Computed values

When the (001) facet of VO2 (vanadium dioxide) [No. 61] (outermost layer O, subsurface O and V) is calculated with r2SCAN, the work function is 6.12 eV. In the lab, VO2 (P21/c) shows a work function of 4.81 eV.
We ran r2SCAN on the K4P2S6·4H2O(011) surface [No. 14] (outermost layer H, subsurface O) and found that its outer atoms move out from slab middle (H) is -0.47 Å.